- RbCr3O8 (C2/m): derived from displacements and Berry phases for the dielectric response (r2SCAN+U) lowest IR-active phonon frequency 56 1/cm
- Y3WO7 (Cmcm): derived from displacements and Berry phases for the dielectric response (r2SCAN+U+rVV10) lowest IR-active phonon frequency 57 1/cm
- SrLaMnNbO6 (P21): derived from displacements and Berry phases for the dielectric response (r2SCAN) lowest IR-active phonon frequency 84 1/cm
- YZr5O12 (P1): derived from displacements and Berry phases for the dielectric response (r2SCAN) lowest IR-active phonon frequency 91 1/cm
- Mg3MnTe4 (P-4m2): derived from displacements and Berry phases for the dielectric response (r2SCAN) lowest IR-active phonon frequency 181 1/cm